DFT results

DFT (PBE) gives Pr2SiB5 in Cmmm a bulk elastic modulus of 140 GPa.
DFT (r2SCAN) gives Ag7CuAs4O14Cl in Cc a bulk elastic modulus of 68 GPa.
DFT (r2SCAN) gives YRhSi3 in I4mm a bulk elastic modulus of 130 GPa.
DFT (r2SCAN) predicts that RbNaCrO4 in I-4 has a bulk elastic modulus of 18 GPa.
DFT (r2SCAN) gives VMo2B6 in R-3m a bulk elastic modulus of 307 GPa.
DFT (r2SCAN) gives LaCuZn in P63/mmc (no spin) a bulk elastic modulus of 61 GPa.
DFT (r2SCAN) gives Fe3Se5S in P2/m a bulk elastic modulus of 128 GPa.
DFT (r2SCAN) predicts that Rb2O2 in P-62m has a bulk elastic modulus of 32 GPa.
r²SCAN+rVV10 gives SnCl2F2 in Cmce a bulk elastic modulus of 16 GPa.
DFT (r2SCAN) predicts that Th3Si4 in Immm has a bulk elastic modulus of 106 GPa.
DFT (r2SCAN) gives Hf4ReOs4Sn in R-3m a bulk elastic modulus of 233 GPa.
r²SCAN+U predicts that Fe2UO6 in P-31m has a bulk elastic modulus of 201 GPa.